Simulation summary

Crystal & Symmetry & System & Functional & Remark & Result \\
\hline
Na3InCl6 & No. 148 & Te_Cl center, on 1 of 18 sublattice sites & DFT (r2SCAN) & - & cell spin magnetic moment 1 μ_B; maximum local spin moment 0.484 μ_B \\
chalcopyrite AgInSe2 & - & Al_In center, on 1 of 8 sublattice sites & WC & doubtful: it includes the strain energy of another functional's geometry & substitution energy E_sub -0.82 eV \\
RbLiSnCl6 & P312 & (11-20) surface, 13.0 Å film & DFT (r2SCAN) & - & ionization potential (IP) 6.76 eV \\
PdAuSn & No. 107 & Cu_Au center, on 1 of 9 sublattice sites & DFT (PBEsol) & - & density of states within about 0.4 eV of the Fermi energy 0.362 states/eV per atom \\